Simulation summary

formula & symmetry & system & method & vacuum work function [eV] \\
\hline
orthorhombic AgAu & Pmma & (001) face, thickness t = 20.0 Å & r2SCAN meta-GGA & 4.92 \\